First-principles data

RuPt (space group R-3m), (11-20) surface, 4.1 Å film by MS-PBEl => work function Φ 4.91 eV
Ca2Au3Zn6(10-10) surface (space group P-62m, hexagonal), 19.8 Å slab by r²SCAN => mean nearest-neighbour (NN) spacing 2.649 Å, slab thickness between the outermost nuclei 18.42 Å, closest atom–atom distance 2.511 Å
Au4Ag3In2, film, in (001) orientation,, thickness ≈ 8 Å, indices referred to the ordered cell, Ni substituted for the outermost Ag by HSE06 => work function Φ 4.37 eV
Gd2S3-type scandium sesquioxide(100) surface, 5.6 Å slab by HSE06 => mean nearest-neighbour (NN) spacing 2.058 Å, slab thickness between the outermost nuclei 5.219 Å, closest atom–atom distance 2.010 Å